DFT results

At the PBEsol level, Ga substituting for Ge (next to 5 Ge and 5 W) in WGeSi (Amm2) (1 in 8) shows a density of states N(E) averaged over approximately E_F ± 0.4 eV of 0.222 states/eV per atom.
At the SCAN level, an Al_Ni center in B20 nickel monosilicide (P2_13) (x_Al = 25%) shows a density of states N(E) averaged over approximately E_F ± 0.4 eV of 0.373 states/eV per atom.
According to PBEsol, GeLi3Pt3Zn (Pmm2) has a density of states N(E) averaged over approximately E_F ± 0.4 eV of 0.383 states/eV per atom.
At the PBEsol level, a Nb_Fe center in bcc iron (1 out of 32) shows a density of states N(E) averaged over approximately E_F ± 0.4 eV of 0.876 states/eV per atom, a spin polarization near the Fermi level of 27.91 %, a cell spin magnetic moment of 65.06 μB and a maximum atom-resolved spin moment of 2.290 μB.
According to PBE, a Sb_Ge center in Al2Ge2La (P-3m1) (1 out of 12) has a density of states N(E) averaged over approximately E_F ± 0.4 eV of 0.384 states/eV per atom.
At the PBEsol level, a Va_B^× center (next to 2 B and 1 C) in B3C5Cs (Amm2) (36-atom supercell) shows a density of states N(E) averaged over approximately E_F ± 0.4 eV of 0.163 states/eV per atom.
At the r²SCAN level, a W_Zr center in rocksalt zirconium monocarbide (1 out of 16) shows a density of states N(E) averaged over approximately E_F ± 0.4 eV of 0.178 states/eV per atom.
According to r²SCAN, a neutral As-on-Sb antisite (site 2 of 5) in InGa6As2Sb5 (R3m) (42-atom cell) has a density of states N(E) averaged over approximately E_F ± 0.4 eV of 0.041 states/eV per atom.
According to PBE+D3, AgCuMg2Sb2 (R3m) has a density of states N(E) averaged over approximately E_F ± 0.4 eV of 0.174 states/eV per atom.
According to WC, Mo substituting for W in W (Im-3m) (6.25% Mo) has a density of states N(E) averaged over approximately E_F ± 0.4 eV of 0.482 states/eV per atom.